Computed values

formula  space group  case  functional  remark  formation energy [eV]
CSi9  I-4m2  neutral C vacancy, 50-atom cell, C-rich  DFT-PBE  -  0.17
lithium yttrium sulfide LiYS2  R-3m  point defect Cu_i^0, supercell size: 28 atoms, reference: pure elements  MACE-MPA-0+D3(BJ) (machine-learned potential)  -  1.20
cadmium mercury zinc telluride CdHg3Zn2Te6  P3m1  point defect V_Zn^0 (site 2 of 2), supercell size: 36 atoms, reference: pure elements  MACE-MPA-0 (machine-learned potential)  -  1.64
Ni2GeSi  Pmm2  neutral Si vacancy, 32-atom cell, from the pure elements  DFT-PBE  -  1.82
PdSe2 (palladium diselenide)  Pbca  point defect Se_i^0, Se-rich case, periodic cell with 24 atoms  DFT-r2SCAN  doubtful: it includes the strain energy of another functional's geometry  3.54
Mg2CdZnO4  Cm  neutral Cd-on-Zn antisite (site 2 of 2), 32-atom cell, from the pure elements  RPBE+D3  doubtful: it includes the strain energy of another functional's geometry  1.12
B20 cobalt monosilicide  P213  point defect B_i^0, Co-rich case, periodic cell with 32 atoms  DFT (LDA)  doubtful: it includes the strain energy of another functional's geometry  2.51
Ge4Si  P-1  neutral Si-on-Ge antisite (site 4 of 4), 30-atom cell, Ge-rich  WC  doubtful: it includes the strain energy of another functional's geometry  -0.01